Computed values

With PBEsol, we obtain for PbSi5C6 in C222 a direction-averaged n(0) of 2.893.
With r²SCAN, we obtain for monoclinic strontium tin sulfide SrSn$_2$S$_3$ in C2/m, no. 12 (remark: doubtful) a direction-averaged n(0) of 3.574.
With PBEsol, we obtain for tetragonal ordered Ga$_{0.2}$Al$_{0.8}$P in I$\bar{4}$m2, no. 119 a direction-averaged n(0) of 2.962.
Calculations on monoclinic magnesium zirconium fluoride MgZrF$_6$ in C2/m, no. 12 with r²SCAN yield a direction-averaged n(0) of 1.399.